Computed values

harmonic transition-state theory on r²SCAN+rVV10//rev-vdW-DF2 run on the reaction CH3OH* + O* → CH3O* + OH* on W(110) (remark: the same calculation in rev-vdW-DF2 missed its lab check on barriers; a lower minimum lies just before the saddle) finished: lg(kf/s⁻¹) at 200 °C, site-normalised, unit coverages = 10.3, lg(kf/s⁻¹) at 300 °C, site-normalised, unit coverages = 10.6, lg(kf/s⁻¹) at 400 °C, site-normalised, unit coverages = 10.8
RPBE ΔSCF on r²SCAN+rVV10 geometries run on gaseous (tert-butylimido)tris(dimethylamido)tantalum (Ta(NtBu)(NMe2)3), N atom (bonded to 2 C and Ta; one of 3 alike), free molecule (remark: its lab check passed, but lacked some of these elements) finished: N 1s core ionization energy (vacuum-level reference, calibrated using one measured peak) = 403.12 eV, N 1s chemical shift referenced to the nitrogen atom bonded to 3 H in the free NH3 molecule = -2.40 eV
rev-vdW-DF2 run on N on Te's site beside a vacancy of Te across the layer in free-standing monolayer 2H-MoTe2 finished: favoured charge state q for EF in the middle of the gap = 0.00 e
HSE06 on r²SCAN geometries run on amorphous oxide with a metal composition of In:Ga:Zn = 3:1:2, O atom (bonded to 3 In and 1 Ga; 3.18 Å from the defect) at an O vacancy holding one H (charge -1; as H on metal; the missing O was bonded to 1 In, 1 Ga and 2 Zn; nearest metals Zn at 1.9 Å, Ga at 1.9 Å, Zn at 2.4 Å, In at 3.2 Å and Ga at 3.4 Å) (remark: such values missed their lab check; a learned potential made the glass; it may ionize in a larger cell; metals trap two of the electrons, and in HSE06 such forms are almost never as stable as charge +1) finished: C_Q (e²qQ/h) of ¹⁷O = -3.97 MHz